{"formula": "CH2OH adsorbed on Ir(111) precovered with 9.7 O per nm²", "case": "1.03 nm² cell", "xc": "r2SCAN+rVV10//rev-vdW-DF2", "remark": "the same calculation in rev-vdW-DF2 missed its lab check on clean surfaces; the layer rearranges into a higher form than its reference, and a lower one may exist; the search may have missed a lower arrangement of the layer", "formation energy taking CH4(g), H2O(g) and H2(g) as reference states [eV]": 1.22, "shift in adsorption energy vs. the clean surface (positive if weaker) [eV]": 0.54}
{"formula": "O-adsorbed GaAs(110) (θ = 4.4 O/nm², initially adsorbate-free surface)", "case": "removal of one surface atom as Ga(g), 1.35 nm² cell", "xc": "r2SCAN+rVV10", "remark": "not checked against measurements; a rebuilt layer, which a real surface needn't reach; an upper bound", "ΔE_removal at the most favorable site found, with any ligands drawn from the surface [eV]": 5.51}
{"formula": "theta-Al2O3", "sg": "C2/m", "case": "Hf on Al's site, charge 0, spin 1/2, on the Al site with 6 O at a mean 1.93 Å, about Cs symmetry, nucleus: O with 2 Al at 1.76 to 1.81 Å and 1 Hf at 2.04 Å, 2.04 Å from the atom with the most spin, mean of 2 alike", "xc": "DD-PBE0 on HSE06 geometries", "Fermi contact hyperfine coupling a_iso of ¹⁷O [MHz]": -27.2, "¹⁷O anisotropic HFCC A_aniso (A∥ = A_iso + 2A_aniso) [MHz]": -8.31, "electric quadrupole interaction constant eQV_zz/h of O-17 [MHz]": -1.40, "net unpaired spin inside the atomic Voronoi polyhedron [electrons]": 0.078}
{"formula": "gas-phase formation of MoBrCl4 and HCl from MoCl5 and HBr by protonolysis", "xc": "PW6B95-D3(BJ)//ωB97X-D3(BJ)", "remark": "the same calculation in ωB97M-V missed its lab check on transition metals' reaction enthalpies", "ΔH_rxn at 298 K [kJ mol⁻¹]": -9.3}
{"formula": "gaseous VH3", "case": "name: vanadium trihydride", "xc": "binary-encounter-Bethe (BEB) theory on Hartree-Fock orbitals with an ωB97M-V threshold", "remark": "not checked against measurements; its ionization threshold is unsure", "ionization rate constant Kiz for Maxwellian electrons at Te = 2 eV [m³/s]": 1.8e-16, "ionization rate constant Kiz for Maxwellian electrons at Te = 3 eV [m³/s]": 1.5e-15, "ionization rate constant Kiz for Maxwellian electrons at Te = 5 eV [m³/s]": 9.5e-15}
{"formula": "single H2 molecule on a pristine free-standing 1H-MoS2 monolayer", "xc": "rev-vdW-DF2 on r2SCAN+rVV10 geometries", "remark": "r2SCAN+rVV10 missed its lab check on the few such cases measured; the gas bonds to the opening on its way, and may stay there; the molecule splits and forms again on the way; partly strain, at r2SCAN+rVV10's lattice constant", "energy of the penetration transition state with respect to the free gas [eV]": 4.36}
{"formula": "pseudomorphic Al0.25Ga0.75N/GaN(0001)", "case": "N atom (bonded to 1 Al at 1.90 Å and 3 Ga at 1.95 to 1.96 Å; 3.2 Å from the defect's centre; 1.0 Å into the Al0.25Ga0.75N from the interface at the Ga face (0001) of GaN) at an N vacancy (charge 0; spin moment 1 μB; 1.0 Å into the Al0.25Ga0.75N from the interface at the Ga face (0001) of GaN) in a stack", "xc": "r2SCAN ΔSCF on HSE06 geometries", "remark": "atoms' shifts narrowly missed their lab check; one small model of the interface; the alloy is an ordered stand-in; the mean of any spin-split line", "N 1s binding energy shift with respect to the same atom without the defect [eV]": -0.16}
{"formula": "near-interface N dangling bond with two Si back bonds for Si3N4 on polar-oriented Al0.25Ga0.75N", "case": "2.7 Å into the amorphous Si3N4 from interface 1, the metal face, (0001), of Al0.25Ga0.75N against Si3N4, total charge +1, reaction: among the atoms of N-H + H on an anion, a step that breaks Al-H, N-H and N-H and forms H-H and N-H", "xc": "DFT (r2SCAN)", "remark": "one path at one site in one model; a more direct path may be much lower; not checked against measurements", "energy barrier from the initial state to the transition state [eV]": 2.30, "reverse reaction barrier [eV]": 2.22}
{"formula": "amorphous indium zinc oxide with an atomic In:Zn ratio of 2:1", "case": "In atom (neighbours O at 2.11, 2.11, 2.18, 2.19 and 2.32 Å; H at 1.97 Å; nearest metal In at 3.22 Å; 1.97 Å from the defect) at an O vacancy holding one H (charge -1; as H on metal; the missing O was bonded to 3 In; nearest metals In at 1.7 Å, In at 2.3 Å, In at 2.5 Å, In at 3.0 Å and In at 3.0 Å)", "xc": "r2SCAN ΔSCF", "remark": "not checked against measurements; a learned potential made the glass; the structure isn't a minimum in HSE06; it may ionize in a larger cell; metals trap two of the electrons, and in HSE06 such forms are almost never as stable as charge +1; without the cell's charged background, about 0.2 eV higher per unit of positive charge", "In 3d chemical shift in binding energy, referenced to the average of all In sites in the defect-free film [eV]": 0.07}
{"formula": "reaction Ni(acac)2* → Ni(CH3C(O)CHC(CH2)O)(acac)* + H* on Al-terminated NiAl(100)", "case": "acac: acetylacetonate", "xc": "RPBE//rev-vdW-DF2", "remark": "this method puts whole depositions too far uphill", "reaction energy with each species adsorbed separately [eV]": -0.48}
{"formula": "amorphous indium zinc oxide with an atomic In:Zn ratio of 1:3", "case": "O atom (bonded to 2 In and 3 Zn; 3.71 Å from the defect) at an O vacancy (charge +2; the missing O was bonded to 1 In and 3 Zn; nearest metals Zn at 2.2 Å, Zn at 2.4 Å, Zn at 2.4 Å, In at 2.6 Å and Zn at 3.1 Å)", "xc": "LAK on r2SCAN geometries", "remark": "such values missed their lab check; a learned potential made the glass", "¹⁷O quadrupolar coupling constant C_Q [MHz]": -1.31}
{"formula": "MFM capacitor at V = 0 (film: Pca21 ZrO2 (111), both electrodes: Ru (0001))", "case": "6 cation planes thick, hcp Ru strained to fit the film, abrupt single-domain model, polarization counted from cubic fluorite, with 1/2 O removed and 1/2 N added for each outermost cation at its top interface, at the bottom electrode", "xc": "PBEsol with a finer k-mesh on r2SCAN+rVV10 geometries", "remark": "the same calculation in r2SCAN+rVV10 missed its lab check; includes any change in the interface's bonding", "Φn(P away from electrode) − Φn(P toward electrode) [eV]": -0.23}